Calculated properties

r2SCAN meta-GGA predicts that Mg4ZnO5 in R-3m has a formation energy of -2.68 eV/atom.